## PbSrCs2F6 (#225)
r2SCAN results
non-SOC r2SCAN band gap: 5.32 eV

## Ni2Ti3Si3 (#63)
r2SCAN results
distance between the nearest nickel and silicon atoms: 2.21 angstrom
distance between the nearest titanium and silicon atoms: 2.56 angstrom

## Fr2SeCl4 (#139)
HSE06 results
theoretical smallest direct gap: 3.50 eV
theoretical Eg^SOC: 3.47 eV
theoretical Eg^dir (with SOC): 3.49 eV

## SnIn4MgS8 (#160)
r2SCAN results
bandwidth of hyperbolic dispersion: 0.00 eV
average interband ε₂ between 800 and 2500 nm: 0.94

## MgCuSi (C2/m)
r2SCAN results
C_abs/V of a small sphere in water (400–700 nm): 11 μm²/μm³
C_abs/V of a small sphere in water (700–1350 nm): 5.9 μm²/μm³

## InUCl4 (C2/c)
r²SCAN+U results
theoretical smallest direct gap: 2.24 eV
theoretical Eg^SOC: 1.94 eV

## MgY3C (#221)
r2SCAN results
number of electrons in occupied 4d states per Y atom: 2.1
barycentre of the filled part of the Y 4d band referenced to the Fermi energy: -1.39 eV
number of electrons in occupied 2p states per C atom: 3.4
barycentre of the filled part of the C 2p band referenced to the Fermi energy: -1.91 eV

## AgRuBa2N (#123)
r²SCAN+rVV10 results
elastic stiffness C11: 103 GPa
elastic stiffness C12: 21.7 GPa
elastic stiffness C13: 26.3 GPa
elastic stiffness C33: 285 GPa
elastic stiffness C44: 17.2 GPa
elastic stiffness C66: 15.5 GPa

## Y2SiP4O15 (#18)
r2SCAN results
avg. Bader vol. (Y): 12.3 Å³
avg. Bader vol. (Si): 2.8 Å³
avg. Bader vol. (P): 2.8 Å³
avg. Bader vol. (O): 17.4 Å³

## AuTi2 (#139)
r2SCAN results
NN Ti–Ti separation: 2.82 angstrom
distance between the nearest titanium and gold atoms: 2.84 angstrom

## CeK2RbI6 (#146)
r²SCAN+U results
Ce spin moment magnitude (with SOC): 1.02 Bohr magnetons
total spin moment M_spin with spin–orbit coupling (SOC): 0.99 μB per formula unit

## Pt6ZrY5 (#71)
r2SCAN results
number of electrons in occupied 4d states per Y atom: 2.0
barycentre of the filled part of the Y 4d band referenced to the Fermi energy: -3.02 eV
number of electrons in occupied 4d states per Zr atom: 2.9
barycentre of the filled part of the Zr 4d band referenced to the Fermi energy: -3.30 eV
number of electrons in occupied 5d states per Pt atom: 9.0
barycentre of the filled part of the Pt 5d band referenced to the Fermi energy: -3.59 eV

## MnCsTe2 (#12)
r²SCAN+rVV10 results
largest on-site spin moment (sphere-integrated): 3.93 Bohr magnetons

## Rb2LiVS4 (Fddd)
r²SCAN+rVV10 results
average Rb Bader charge: 0.84 e
average Li Bader charge: 0.87 e
average V Bader charge: 1.60 e
average S Bader charge: -1.04 e

## Ir2La2Ge2C (#12)
r2SCAN results
CIELAB lightness L*: 73
a* coordinate in CIELAB color space: 1
CIE b*: 2
C*: 2

## Y3Rb4SbS8 (#166)
r²SCAN+rVV10 results
effective mass of holes in the a–b plane: 0.86 m_e
hole mass parallel to the c-axis: 11 m_e

## K2CuFe(CN)6 (C2/m)
r2SCAN results
energy above the ground-state hull: 158 meV/atom
atomization energy per atom: 5.34 eV atom⁻¹
theoretical density: 2.35 g/cm^3

## Heusler SnMnRh2
r2SCAN results
shear modulus G: 69.3 GPa
Young's modulus E: 185 GPa
transverse contraction ratio: 0.34
theoretical density: 10.3 g/cm^3
bulk modulus under hydrostatic loading: 187 GPa
AU: 1.7

## GaZrSc2N (#123)
r2SCAN results
distance between the nearest scandium and nitrogen atoms: 2.18 angstrom
distance between the nearest zirconium and nitrogen atoms: 2.22 angstrom
distance between the nearest zirconium and gallium atoms: 3.08 angstrom

## PtRh2 (#71)
r2SCAN results
ρλ along the worst axis: 3.90 ×10⁻¹⁶ Ω m²

## Pd3Zr (#194)
r2SCAN results
formation energy: -0.83 eV atom⁻¹

## Pd3Rh3Hf2 (#47)
r2SCAN results
ρλ along the worst axis: 14.6 ×10⁻¹⁶ Ω m²
transport spin polarisation: -19 %

## NbFe3Ba3Si2O14 (#150)
r²SCAN+U results
average Ba Bader charge: 1.66 e
average Fe Bader charge: 1.88 e
average Nb Bader charge: 2.90 e
average Si Bader charge: 3.30 e
average O Bader charge: -1.44 e

## C4H10INO (#14)
r²SCAN+rVV10 results
formation energy: -0.29 eV atom⁻¹